low quartz (SiO₂), Vac_Si-Hᵢ associate, charge -2, spin 1/2, about C1 symmetry
functional: DD-PBE0 on HSE06 geometries
combined contribution of all hydrogen atoms to the net spin magnetisation: 0.00 electrons
combined contribution of all oxygen atoms to the net spin magnetisation: 1.00 electrons
combined contribution of all silicon atoms to the net spin magnetisation: -0.01 electrons

baddeleyite-type HfO₂, Hᵢ-Oᵢ associate, charge 0, spin 1/2, about C1 symmetry
functional: HSE
remark: this charge is never the stable one
combined contribution of all hydrogen atoms to the net spin magnetisation: 0.00 electrons
combined contribution of all hafnium atoms to the net spin magnetisation: -0.02 electrons
combined contribution of all oxygen atoms to the net spin magnetisation: 1.02 electrons